{"compound": "Dy3GaO6", "space_group": "#36", "method": "HSE06", "remark": "4f levels left out", "theoretical minimum direct energy gap [eV]": 5.47}
{"compound": "Au3Cu3Ta2Te8", "space_group": "#160", "method": "HSE06", "theoretical minimum direct energy gap [eV]": 1.91}
{"compound": "KCu3O2", "space_group": "C2/m", "method": "HSE06", "theoretical minimum direct energy gap [eV]": 2.45, "density [g/cc]": 3.86, "ΔE vs. competing phases [meV/atom]": 4}
{"compound": "Li2AlNbO4", "space_group": "P63/mmc", "method": "r2SCAN", "theoretical minimum direct energy gap [eV]": 2.33}